DFT results

amorphous In-Ga-Zn oxide (In:Ga:Zn = 1:2:1), Zn atom (bonded to 4 O; 3.68 Å from the defect) at an O vacancy (charge 0; the missing O was bonded to 2 Ga and 1 Zn; nearest metals Zn at 1.6 Å, Ga at 1.7 Å, Ga at 2.3 Å, Ga at 2.8 Å and Zn at 3.7 Å) by LAK on r2SCAN geometries (remark: such values missed their lab check; a learned potential made the glass) -> ⁶⁷Zn quadrupole coupling constant (C_Q) -27.1 MHz
Si2H6 adsorbed on Si-terminated PtSi(011) (axes b < a < c) precovered with 4.4 PF3 per nm², 1.58 nm² cell by r2SCAN+rVV10//rev-vdW-DF2 (remark: the same calculation in rev-vdW-DF2 missed its lab check on clean surfaces; the layer rearranges into a lower form than its reference; the search may have missed a lower arrangement of the layer) -> ΔE_ads (negative for stable adsorption) -0.26 eV, coverage-induced change in adsorption energy from the clean surface (positive if weaker) 0.11 eV
ordinary near-interface As–As bond in Al2O3/GaAs(001) (As-terminated substrate), 1.0 Å into the GaAs from interface 1, the upper As-terminated (001) face of GaAs against Al2O3, total charge 0, reaction: among the atoms of As-As + HF, a step that breaks As-H and forms As-H by RPBE (remark: one path at one site in one model; a more direct path may be much lower; not checked against measurements) -> TS energy referenced to the separated reactants, neutral site and gas-phase HF 0.26 eV
rutile SnO2 (P42/mnm), Mo on Sn's site, in its lowest form at each charge by DD-r2SCAN (remark: the supercell may bias an open shell's anisotropy; not checked against measurements) -> strain derivative of the defect formation energy, dE_f/dε, for biaxial tension in the (001) plane, q = +1, EF at the VBM 97 meV/%, strain sensitivity of the charged-state formation energy at the VBM, q = +1, uniaxial tensile stress along [100], signed per unit tensile strain 19 meV/%
reaction Ir(hfac)(CO)2* → Ir(CO)2* + hfac* on Ir(211) precovered with 5.5 H per nm², 1.82 nm² cell, hfac: hexafluoroacetylacetonate by harmonic transition-state theory on optB88-vdW//rev-vdW-DF2 (remark: the same calculation in rev-vdW-DF2 missed its lab check on clean surfaces' barriers; may be too fast, as any rise to the separated fragments isn't counted) -> log₁₀ of the forward rate constant kf (s⁻¹) at 200 °C 10.6, log₁₀ of the forward rate constant kf (s⁻¹) at 300 °C 11.1, log₁₀ of the forward rate constant kf (s⁻¹) at 400 °C 11.4, log10 of the reactive uptake coefficient at 300 °C, excluding site blocking by the layer 0.0
amorphous InGaZnO4, O atom (bonded to 3 In and 1 Ga; 3.81 Å from the defect) at an O vacancy with one H 2.7 Å away (charge -1; as H on metal; the missing O was bonded to 1 In and 3 Zn; the metals nearest to the vacant site are In at 1.4 Å, Zn at 2.2 Å, Zn at 2.4 Å, Zn at 3.0 Å and In at 3.2 Å) by LAK on r2SCAN geometries (remark: such values missed their lab check; a learned potential made the glass; metals trap two of the electrons, and in HSE06 such forms are almost never as stable as charge +1; includes a lasting rearrangement of the glass) -> ¹⁷O quadrupole coupling constant (C_Q) -1.46 MHz
amorphous InZnO_x (In/Zn = 2/1), In atom (bonded to 5 O; to 6 O without the defect; 2.69 Å from the defect) at an O vacancy (charge +2; the missing O was bonded to 4 In; nearest metals In at 2.4 Å, In at 2.5 Å, In at 2.5 Å, In at 2.7 Å and Zn at 3.5 Å) by DFT-r2SCAN (remark: such values missed their lab check, which had only other elements; a learned potential made the glass) -> nuclear quadrupole interaction constant C_Q(¹¹⁵In) 215 MHz, asymmetry parameter η of the electric field gradient tensor 0.45
amorphous InGaZnO_x (In/Ga/Zn molar ratio 3/1/1), O atom (bonded to 4 In at 2.09 to 2.31 Å), quenched sample no. 7, free of defects by LAK on r2SCAN geometries (remark: such values missed their lab check; a learned potential made the glass) -> ¹⁷O quadrupole coupling constant (C_Q) -1.62 MHz
4H-SiC(0001), with one H on each top Si atom, etch step (*C)3Si• + FNO(g) → (*C)3SiF + NO(g) (the dangling bond taking F from FNO), 0.98 nm² cell by RPBE//r2SCAN+rVV10 (remark: not checked against measurements; on the hexagonally stacked one of this polytype's two terraces) -> reaction energy from separated reactants to separated products -3.17 eV, desorption energy of the gas-phase product 0.00 eV
reaction [Hf(OH)4(H2O)2] + C6H6O ⇌ [Hf(C6H5O)(OH)3(H2O)2] + H2O in aqueous solution, ligand, in any protonation state: phenolate by PBE0-D3(BJ)/SMD//B3LYP-D4 with no outer waters (remark: not checked against measurements, and ωB97M-V/SMD's mean absolute error on binding constants is 9.3 log units) -> decimal logarithm of the equilibrium constant K at 25 °C 1.5
gas-phase oxidative addition Cu(hfac) + HI → CuH(hfac)I, hfac: hexafluoroacetylacetonate by ωB97X-D3(BJ) (remark: a species has a lower, rearranged form; a species is a high-lying triplet, not what would really form) -> I–H distance in the product (broken bond) 2.61 Å, Mayer bond order (MBO) of the cleaved I–H bond in the product 0.11, r(Cu–I) for the bond formed in the product 2.52 Å, product Mayer bond order for the newly created Cu–I bond 0.82, r(Cu–H) for the bond formed in the product 1.62 Å, product Mayer bond order for the newly created Cu–H bond 0.68
amorphous GaZnO_x (Ga/Zn = 2/1), O atom (bonded to 2 Ga and 1 Zn at 1.83 to 2.09 Å), quenched sample no. 8, free of defects by LAK on r2SCAN geometries (remark: such values missed their lab check; a learned potential made the glass) -> ¹⁷O quadrupole coupling constant (C_Q) -4.38 MHz
Si2N2O (Cmc21), Al on Si's site next to B on Si's site, charge 0, spin 1, about C1 symmetry, nucleus: Si with 1 O at 1.62 Å and 3 N at 1.66 to 1.82 Å, 3.23 Å from the atom with the most spin by PBEsol on HSE06 geometries (remark: the isotropic part lacks core polarization) -> ²⁹Si Fermi contact term 10.0 MHz, axial spin-dipolar term b of the ²⁹Si A-tensor (A∥ = a_iso + 2b) -0.26 MHz
B-Nb2O5, fluorine interstitial by DFT-HSE06 (remark: a lower state may be missing; a further charge may be stable; this method missed its lab check) -> lowest thermodynamically stable charge state -1 e
gaseous MnCp(CO)2(N2), name: dicarbonyl(cyclopentadienyl)(dinitrogen)manganese by B2GP-PLYP-D3(BJ)//ωB97X-D3(BJ) (remark: not checked against measurements) -> IE_v 8.17 eV
one oxygen atom introduced into the amorphous Ti35Al15N50 structure, averaged over structural models, excluding tunneling by RPBE + harmonic transition-state theory on rescaled r2SCAN geometries and vibrations (remark: not checked against measurements; the glass itself settled at a saddle, which makes this unsure; one hop may have a higher saddle; a most stable site has a host atom moved to another place, and a lower one may have been missed; leaves out a cell with no converged saddle; for H in metallic glasses such barriers are mostly above the measured ones; a learned potential made the glass; may be off by several orders of magnitude) -> lg(D/(m²·s⁻¹)) at 25 °C -53.3, lg(D/(m²·s⁻¹)) at 100 °C -43.9, lg(D/(m²·s⁻¹)) at 400 °C -27.3
amorphous InZnO_x (In/Zn = 1/5), Zn atom (bonded to 4 O; 3.87 Å from the defect) at an O vacancy (charge +2; the missing O was bonded to 1 In and 3 Zn; nearest metals Zn at 2.2 Å, In at 2.3 Å, Zn at 2.3 Å, Zn at 2.5 Å and Zn at 3.3 Å) by LAK on r2SCAN geometries (remark: such values missed their lab check; a learned potential made the glass) -> ⁶⁷Zn quadrupole coupling constant (C_Q) 24.4 MHz
the gas-phase protolysis WClF5 + HCl → WCl2F4 + HF by ωB97M-V//ωB97X-D3(BJ) -> Eckart transmission coefficient for the highest-energy transition state at 100 °C 1.2, Eckart transmission coefficient for the highest-energy transition state at 200 °C 1.1, Eckart transmission coefficient for the highest-energy transition state at 300 °C 1.1, Eckart transmission coefficient for the highest-energy transition state at 400 °C 1.1
clean InP(111)A-(2×2) surface, reaction H2S(g) → SH* + H* (dissociative adsorption; SH goes to the In atom and H to the P atom) at two bonded surface atoms (bare In and bare P), slab model with a 1.80 nm² lateral cell by transition-state theory on r2SCAN+rVV10 (remark: this method missed its lab check on barriers) -> base-10 logarithm of the per-site rate (s⁻¹, per free site) of barrier crossing from the gas at 1 Torr and 400 °C 2.7, base-10 logarithm of the per-site rate (s⁻¹, per free site) of barrier crossing from the gas at 1 Torr and 550 °C 2.7, base-10 logarithm of the per-site rate (s⁻¹, per free site) of barrier crossing from the gas at 1 Torr and 700 °C 2.8, log10 of the rate constant in s⁻¹ from the adsorbed state at 400 °C 9.2, log10 of the rate constant in s⁻¹ from the adsorbed state at 550 °C 9.7, log10 of the rate constant in s⁻¹ from the adsorbed state at 700 °C 10.0
uncovered (110) face of molybdenum, band of the Mo-O stretch of O bonded to C and three Mo (mixed with the skeletal bend at Mo bonded to 10 Mo and O; the lower in wavenumber of 2 such; one mode per cell) at the reacting site before the step OMe* → H2C=O* + H* (earlier: OMe is adsorbed alone), computational cell 1.1 nm² in area by rev-vdW-DF2 (remark: not checked against measurements) -> out-of-plane IR intensity per cell 0.1 km/mol
amorphous In-Ga-Zn oxide (In:Ga:Zn = 2:1:3), O atom (bonded to 2 In and 2 Zn; 3.64 Å from the defect) at interstitial H (charge +1; as a hydroxyl; nearest metals Ga at 2.5 Å, In at 2.5 Å, Ga at 2.8 Å, Zn at 2.9 Å and In at 2.9 Å) by DFT-r2SCAN (remark: not checked against measurements; a learned potential made the glass; without the cell's charged background, about 0.2 eV higher per unit of positive charge; with the core hole its sign may differ) -> O 1s binding energy shift in the initial-state approximation, relative to the O mean in the pristine film 0.18 eV, ΔEB(O 1s, initial state) with respect to the same site in the defect-free cell 0.25 eV
gas-phase protolysis Mo(CH2CHCH2)Cp(CO)2 + (CH3)2NNH2 → Mo(CH3N(CH3)NH)Cp(CO)2 + CH3CHCH2 by ωB97M-V//ωB97X-D3(BJ) -> Eckart transmission coefficient for the highest-energy transition state at 100 °C 3.7, Eckart transmission coefficient for the highest-energy transition state at 200 °C 2.1, Eckart transmission coefficient for the highest-energy transition state at 300 °C 1.6, Eckart transmission coefficient for the highest-energy transition state at 400 °C 1.4
amorphous InGaO_x (In/Ga = 2/1), O atom (neighbours Ga at 1.89 Å (which has 4 O), Ga at 1.89 Å (4 O), In at 2.27 Å (5 O), In at 2.47 Å (6 O)), defect-free, melt-quenched sample 1, broadened by 1 eV, energy scale aligned to the experimental peak of ZnO by r2SCAN with half a core hole (remark: such values missed their lab check; a learned potential made the glass) -> photon energy at which the O K-edge absorption cross section first reaches 0.25 Mb 532.83 eV, E_centroid (O K-edge XAS, 528–548 eV) 538.50 eV, X-ray absorption peak energy Ep (O K edge, 1st of 3 peaks) 534.8 eV, O K-edge NEXAFS peak energy (2nd peak out of 3) 536.7 eV, position of the 3rd of 3 oxygen K-edge X-ray absorption peaks 544.3 eV
hydroxylated monoclinic ZrO2(-111), with 2.3 terminal OH, 2.3 bridging OH and 2.3 H2O per nm², reaction O-H* + AlMe2(OiPr) → O-AlMe(OiPr)* + CH4 (first ligand exchange), 1.33 nm² cell by HSE06-D3(BJ)//r2SCAN+rVV10 (remark: not checked against measurements) -> reaction energy from separated reactants to separated products -4.02 eV, ΔE_rxn from the separated reactants to the separated products, at the most favourable site found -4.05 eV, E(adsorbed products) − E(separated reactants), before desorption -4.30 eV, E_des of the gaseous product 0.28 eV